Computed values

- intermetallic Pd₆InBi₂ (101̄0) (space group P6̄2m), t_film = 13.0 Å: DFT-HSE06 density of states within about 0.2 eV of the Fermi energy 0.239 states/eV per atom
- barium copper oxide (Ba₂CuO₃) (space group Immm), Hf_Ba, on 1 of 10 sublattice sites: TM density of states within about 0.4 eV of the Fermi energy 0.196 states/eV per atom
- intermetallic LaAl₄ (space group Immm): DFT-HSE06 density of states within about 0.4 eV of the Fermi energy 0.409 states/eV per atom
- indium gallium phosphide (InGa₆P₇) (space group R3m), neutral V_Ga (site 6 of 6), 42-atom supercell, referenced to the pure elements: PBEsol+D3(BJ) (remark: doubtful: it includes the strain energy of another functional's geometry) formation energy 4.59 eV
- intermetallic Ir₂AuZn₃ (space group Cmmm), neutral Zn_Ir, 24-atom supercell, referenced to the pure elements: PET-MAD-S 1.6 (machine-learned potential) formation energy 0.13 eV
- MoWS₃Se (space group Pm): PBE0@PBE calculated band gap 2.11 eV
- WNbS₂Te₂, nanosheet: r²SCAN+SOC density of states within about 0.4 eV of the Fermi energy 0.497 states/eV per atom
- Cs₃PoSe (space group P6̄), neutral Se_Po (site 2 of 2), 30-atom supercell, referenced to the pure elements: DFT-r2SCAN formation energy -0.29 eV
- Ta8Ru (space group I4/mmm): DFT-PBEsol E_f -0.13 eV atom⁻¹
- W₂SeTe₃, Sb_Te (site 1 of 3) in a sheet, on 1 of 18 sublattice sites: r²SCAN+rVV10 (remark: doubtful) workfunction 4.84 eV
- double perovskite MnCoY₂O₆ (010), t_film = 11.1 Å: HSE12s (remark: doubtful: this k-mesh is coarse for a metal) conduction band minimum below the vacuum level 4.68 eV
- TiPtNiZn (space group I-4m2): r²SCAN+rVV10 cell volume per atom 13.4 Å3/atom
- In6NP2As3 (space group P1), Se substituting for As (site 1 of 3), 1 in 12: DFT-r2SCAN a-axis lattice constant 4.144 Å, lattice constant b 7.189 Å, length of lattice vector c 10.96 Å, mean dopant–neighbour distance over the 4 closest atoms 2.707 Å, ΔV_atom/V_atom 0.362 %
- CoNiCu2 (space group R-3m): TM density of states within about 0.2 eV of the Fermi energy 0.679 states/eV per atom, Fermi-surface average of v_F 4.035 10⁵ m/s, spin polarization P close to the Fermi level -38.70 %, highest spin moment of any atom 1.703 μ_B
- intermetallic CsKPb₂Bi₂ (space group Cm): HSEsol density of states within about 0.4 eV of the Fermi energy 0.086 states/eV per atom
- BaLa2O2 (space group I4/mmm), (101) surface, 12.2 Å film: SevenNet-0 (machine-learned potential) surface formation energy 0.30 J m⁻²